Computed values

Q: What does r2SCAN+rVV10 give for I-42d CdSnAs2(110) on R3m Sb2TeSe2(0001)?
A: The interface dipole Δ is 0.16 eV.